We ran PBE on lead hafnium oxide (PbHfO3) (No. 99) and found that its energy relative to the Pm-3m structure is -27.54 meV/atom.
When lead zirconium oxide (PbZrO3) (No. 99) is calculated with MACE-MPA-0 (machine-learned potential), the energy relative to the Pm-3m structure is -43.80 meV/atom.